Simulation summary

Q: What does r²SCAN give for Y2Al2Ge2C (I4/mmm)?
A: The mean interband ε″ (800–2500 nm) is 22.

Task: estimate the r²SCAN result for MoMnCo2 (No. 123).
Answer: mean interband ε″ (800–2500 nm) 31

Task: estimate the r²SCAN result for ordered Hf0.5Ti1.5N (No. 164).
Answer: mean interband ε″ (800–2500 nm) 22

Task: estimate the r²SCAN result for Hf2MoSn (No. 123).
Answer: mean interband ε″ (800–2500 nm) 26

Q: What does r²SCAN give for Zr6CoSn2 (No. 189)?
A: The mean interband ε″ (800–2500 nm) is 28.

Task: estimate the r²SCAN result for PtGa3 (No. 63).
Answer: mean interband ε″ (800–2500 nm) 31

Task: estimate the r²SCAN result for Sr2Pt2Si (No. 15).
Answer: mean interband ε″ (800–2500 nm) 23

Task: estimate the r²SCAN result for ordered Ni3Sn0.5Ge0.5 (No. 123).
Answer: mean interband ε″ (800–2500 nm) 66

Task: estimate the r²SCAN result for BaIr2Ge2 (No. 70).
Answer: mean interband ε″ (800–2500 nm) 23

Task: estimate the r²SCAN result for Pt4Cu5Ag (No. 47).
Answer: mean interband ε″ (800–2500 nm) 31

Q: What does r²SCAN give for Ni4Rh4Cu (No. 139)?
A: The mean interband ε″ (800–2500 nm) is 73.

Q: What does r²SCAN give for YHfNi2 (No. 123)?
A: The mean interband ε″ (800–2500 nm) is 24.

Task: estimate the r²SCAN result for SrIn2Sn2 (No. 139).
Answer: mean interband ε″ (800–2500 nm) 9.8

Q: What does r²SCAN give for LaPtIn2 (No. 63)?
A: The mean interband ε″ (800–2500 nm) is 29.

Q: What does r²SCAN give for HfRh4Zn2Ge (No. 123)?
A: The mean interband ε″ (800–2500 nm) is 29.

Q: What does r²SCAN give for ZrTiIn2 (P4/mmm)?
A: The mean interband ε″ (800–2500 nm) is 31.